Crystal  Space group  System  Functional  Remark  Result
Pd<sub>5</sub>Ag<sub>2</sub>Si<sub>3</sub>  Pnma, #62  -  r²SCAN  -  magnetic moment 0.00 Bohr magnetons per atom
ordered Mg<sub>2.5</sub>Zn<sub>0.5</sub>Ti<sub>2</sub>VN<sub>6</sub>  C2/m, #12  -  r²SCAN  -  magnetic moment 0.00 Bohr magnetons per atom
Co2TiSi  Pnma  (110) surface  r²SCAN  -  surface energy 1.94 J m-2
InGa3O6  P-3m1  -  r²SCAN  -  enthalpy of formation -1.97 eV atom⁻¹
MnRu<sub>3</sub>Si<sub>4</sub>  P2<sub>1</sub>, #4  -  r²SCAN  the magnetic order is undecided  maximum atomic magnetic moment μ<sub>max</sub> 2.89 μB; magnetization 0.34 T; unsigned degree of spin polarisation at E<sub>F</sub> 39 %; energy change from FM to the most stable non-FM ordering 2.3 meV per magnetic atom
Ni<sub>2</sub>Mo<sub>6</sub>N<sub>9</sub>  P6<sub>3</sub>/mcm, #193  double counting: fixed, bands: r2scan, kelvin: 600  r2SCAN+DMFT at 600 K with a fixed double counting  -  DMFT magnetic-ion character of the band-edge states (lesser of the two edge values, 0 if there is no gap or a broad band defines it) 0.00 %
NbBi<sub>2</sub>Sb  Pccm, #49  -  r2SCAN+rVV10  -  magnetic moment 0.00 Bohr magnetons per atom
Ni<sub>3</sub>O<sub>4</sub>  C2/m, #12  -  r2SCAN+U  -  bulk modulus K 189 GPa